DFT results

## InAl2N3 (space group Cmc21)
r2SCAN meta-GGA results
aggregate shear-wave velocity V_S: 4.603 km s⁻¹
Debye temperature from elastic constants: 668.3 K

## CuIrMoV (space group Pmmm, No. 47)
HSE06 hybrid DFT results
aggregate shear-wave velocity V_S: 3.008 km s⁻¹
Debye temperature from elastic constants: 421.6 K

## ClKN2Na (space group C2/m, No. 12)
PET-MAD-S 1.6 (machine-learned potential) results
aggregate shear-wave velocity V_S: 2.612 km s⁻¹
Debye temperature from elastic constants: 318.2 K

## Pd9Al2Sn (space group P-3m1)
DFT (PBEsol) results
aggregate shear-wave velocity V_S: 2.364 km s⁻¹
Debye temperature from elastic constants: 322.8 K

## Cd3Mg2STe4 (space group Imm2, No. 44)
DFT (PBEsol) results
aggregate shear-wave velocity V_S: 1.651 km s⁻¹
Debye temperature from elastic constants: 174.8 K

## GdMn3Ti2 (space group P4/mmm, No. 123)
r2SCAN meta-GGA results
remark: not the ground state; doubtful
aggregate shear-wave velocity V_S: 2.354 km s⁻¹
Debye temperature from elastic constants: 297.5 K

## CMo2N2Ti (space group P3m1, No. 156)
DFT (PBEsol) results
aggregate shear-wave velocity V_S: 5.165 km s⁻¹
Debye temperature from elastic constants: 794.4 K

## LaNbO6Sr2 (space group C2/m, No. 12)
HSE06 hybrid DFT results
aggregate shear-wave velocity V_S: 2.986 km s⁻¹
Debye temperature from elastic constants: 403.8 K

## K4SeS5 (space group Cm)
DFT (PBEsol) results
aggregate shear-wave velocity V_S: 2.170 km s⁻¹
Debye temperature from elastic constants: 240.9 K

## Al5CoTaTi (space group P4/mmm, No. 123)
DFT (PBEsol) results
remark: not the ground state
aggregate shear-wave velocity V_S: 3.628 km s⁻¹
Debye temperature from elastic constants: 485.0 K

## CdPbSe2 (space group C2/m, No. 12)
DFT (PBEsol) results
aggregate shear-wave velocity V_S: 1.801 km s⁻¹
Debye temperature from elastic constants: 204.4 K

## Zr4Si7Ge (space group Cm)
PET-MAD-S 1.6 (machine-learned potential) results
aggregate shear-wave velocity V_S: 4.131 km s⁻¹
Debye temperature from elastic constants: 528.0 K

## CoNiV10 (space group C2/m, No. 12)
DFT (PBEsol) results
aggregate shear-wave velocity V_S: 2.995 km s⁻¹
Debye temperature from elastic constants: 434.2 K

## As4BaCo2Rh2Sr (space group C222, No. 21)
PET-OMat-S (machine-learned potential) results
aggregate shear-wave velocity V_S: 1.988 km s⁻¹
Debye temperature from elastic constants: 243.2 K

## Br3CdCl3KSb (space group P1, No. 1)
PET-OMAD-S (machine-learned potential) results
aggregate shear-wave velocity V_S: 1.153 km s⁻¹
Debye temperature from elastic constants: 120.7 K

## MnGeN2 (space group P63/mmc)
r2SCAN meta-GGA results
aggregate shear-wave velocity V_S: 4.494 km s⁻¹
Debye temperature from elastic constants: 673.1 K